compound, space group, system, theory, result
cubic SrTiO3, Pm-3m, Rh on Ti's site, r2SCAN meta-GGA, Bader charge of the Rh atom in charge state +2 2.00 e; Bader charge of the Rh atom in charge state +1 1.86 e; Bader charge of the Rh atom in charge state 0 1.68 e; Bader charge of the Rh atom in charge state -1 1.45 e
HfZrO4, P21, "Rh on Hf's site, an ordered alloy", r2SCAN meta-GGA, Bader charge of the Rh atom in charge state -3 0.62 e; Bader charge of the Rh atom in charge state -5 -0.12 e